DFT results

crystal; system; method; remark; result
amorphous HfO2 with 6.7 OH per nm²; "C atom (bonded to 3 H and N; one of 2 alike) of intact adsorbed HNMe2, coverage 0.84 per nm²"; HSE06 ΔSCF on r²SCAN+rVV10 geometries; "not checked against measurements; one small patch, and a learned potential made the glass"; core-level C 1s binding-energy shift (relative to C bonded to 3 H and N in gaseous HNMe2) -0.60 eV
am-SiO2 with a surface OH concentration of 4.1 per nm²; "C atom (in C4H12NSi; bonded to 2 H, N and C; one of 2 alike) of the adsorbed product of the step O-H* + SiH2(NEt2)2 → O-SiH2(NEt2)* + HNEt2, adsorption density 0.69 nm⁻²"; PBEsol ΔSCF on r²SCAN+rVV10 geometries; "not checked against measurements; one small patch, and a learned potential made the glass; the surface is metastable, as it has a lower form; the product may have lower forms"; core-level C 1s binding-energy shift (relative to C bonded to 2 H, N and C in gaseous SiH2(NEt2)2) -0.10 eV